Simulation summary

r2SCAN+D3(BJ) gives the (001) facet of orthorhombic titanium palladium silicide TiPdSi in Pnma, orthorhombic (14.7 Å film) a workfunction of 4.0 eV.

HSE06 gives the (110) surface of Ba2Hf3O8 in C2/m (17.1 Å film) a theoretical electronic band gap of 4.8 eV.